Compound; Space group; Method; Result
UPd2K2Se4; C2/m, monoclinic; r2SCAN+rVV10; maximum sphere-projected spin moment 1.59 μ_B
Al5Fe6W; Cmmm, orthorhombic; r2SCAN; "maximum sphere-projected spin moment 1.85 μ_B; relative energy of the lowest-lying non-altermagnetic spin structure (lowest altermagnet taken as zero) -42 meV per magnetic atom"
Zn3TiZr5; P63/mcm, hexagonal; r2SCAN; "maximum sphere-projected spin moment 1.32 μ_B; mean spin splitting ⟨ΔEs⟩ of the filled bands (topmost 1 eV) 0.020 eV; mean spin splitting ⟨ΔEs⟩ of the empty bands (lowest 1 eV) 0.019 eV; maximal spin polarization P of the charge current 0.0 %; relative energy of the lowest-lying non-altermagnetic spin structure (lowest altermagnet taken as zero) 4.8 meV per magnetic atom"
CoSrOSe; P63mc, hexagonal; r2SCAN; "maximum sphere-projected spin moment 2.17 μ_B; relative energy of the lowest-lying non-altermagnetic spin structure (lowest altermagnet taken as zero) -22 meV per magnetic atom"
NiCd2F6; P42/mnm, tetragonal; r2SCAN+U; "maximum sphere-projected spin moment 1.76 μ_B; relative energy of the lowest-lying non-altermagnetic spin structure (lowest altermagnet taken as zero) -0.6 meV per magnetic atom"
Cu9Mn3Ce2P7; P-6, hexagonal; r2SCAN; maximum sphere-projected spin moment 3.91 μ_B
NpBi3Rb3S8; R-3m, rhombohedral; r2SCAN+rVV10; maximum sphere-projected spin moment 2.95 μ_B
C8H10FeO4; P-1; r2SCAN+rVV10; maximum sphere-projected spin moment 3.44 μ_B
Bi2AgF12; P-1, triclinic; r2SCAN+rVV10; maximum sphere-projected spin moment 0.60 μ_B
RuY3Se; P21/m, monoclinic; r2SCAN+rVV10; maximum sphere-projected spin moment 0.13 μ_B
V6MoCr3; P21/m; r2SCAN; maximum sphere-projected spin moment 1.53 μ_B
K2InVBr6; P-1; r2SCAN+U+rVV10; maximum sphere-projected spin moment 1.96 μ_B
MgTi5Co4; P4/mmm; r2SCAN; maximum sphere-projected spin moment 1.41 μ_B
CrMnCoO4; Imma, orthorhombic; r2SCAN+U; "maximum sphere-projected spin moment 3.96 μ_B; relative energy of the lowest-lying non-altermagnetic spin structure (lowest altermagnet taken as zero) -4.3 meV per magnetic atom"
Mn2Sc2Si2C; I4/mmm, tetragonal; r2SCAN; "maximum sphere-projected spin moment 2.61 μ_B; relative energy of the lowest-lying non-altermagnetic spin structure (lowest altermagnet taken as zero) -167 meV per magnetic atom"
Ti4RhPd3; P4/mmm; r2SCAN; maximum sphere-projected spin moment 0.66 μ_B